DFT results

formula & symmetry & case & functional & remark & acceptor level position above E$_{v}$ [eV] & trap depth of the deepest defect level, relative to the nearest band edge [eV] \\
\hline
orthorhombic LaAcO$_{2}$Te & Cmcm & Sr dopant on a La site & a hydrogen-like model (on r2SCAN's band mass) & a hydrogen-like estimate & 0.02 & 0.02 \\